Computed values

Task: estimate the LDA result for B3As2Sb (space group P3m1).
Answer: ΔH$_f$ 0.2 eV atom⁻¹

Q: What does MACE-MPA-0 (machine-learned potential) give for Hf4Ta4SiGe3 (space group Amm2)?
A: The lowest zone-centre optic mode frequency (negative when imaginary) is -45.04 cm⁻¹.

Q: What does LDA give for ReMoS$_3$Te (space group P3m1, no. 156) (pressure: 6 GPa)?
A: The near-Fermi-level density of states (DOS, window half-width ≈ 0.2 eV) is 0.326 states/eV per atom.

Task: estimate the PBEsol result for CaS$_3$ (space group Aea2, no. 41) (-2.25% (001) biaxial strain, out-of-plane dimension fixed).
Answer: lowest zone-centre optic mode frequency (negative when imaginary) 20.81 cm⁻¹

Q: What does PET-OMAD-S (machine-learned potential) give for Cd$_2$Sn$_2$AsP$_2$Sb (space group C2, no. 5)?
A: The G$_{VRH}$ is 23.04 GPa, the modulus of elasticity (Hill average) is 60.43 GPa, the max. Γ phonon freq. (computed cell) is 310.2 cm⁻¹, the excess enthalpy over a mechanical mixture of C2 Cd$_2$Sn$_2$As$_3$Sb and C2 Cd$_2$Sn$_2$P$_3$Sb is 4.801 meV per atom, the polycrystalline Poisson's ratio ν (Hill average) is 0.312 and the longitudinal wave speed c$_L$ in a polycrystal is 3.956 km s⁻¹.

Q: What does rMS-RPBEl give for W2Rh2CuAl3 (space group P4mm) (on the lattice of W2Ag2CuAl3)?
A: The near-Fermi-level density of states (DOS, window half-width ≈ 0.2 eV) is 0.518 states/eV per atom.

Q: What does PBEsol give for MoAl (space group P4/nmm, no. 129)?
A: The compression modulus is 177 GPa.

Q: What does r2SCAN give for TaAuPtNi (space group I$\bar{4}$m2, no. 119)?
A: The volume is 15 A^3/atom.